Calculated properties

formula; symmetry; method; ΔEf [eV/atom]
Nb; Im-3m; r2SCAN; 0.0
Rb2WSiN4; F-43m; r2SCAN; -0.9
Sr5V3O13; P6_3/m; r2SCAN+U; -3.0
Al3RhS6; R3; r2SCAN; -1.0
Ca2HfTiO6; P2_1/c; r2SCAN+U; -3.6
La7TbBi7IO32; P1; r2SCAN; -2.1
CoMnMoN3; Cm; r2SCAN; -0.4
Ca2BiI; R-3m; r2SCAN+rVV10; -1.4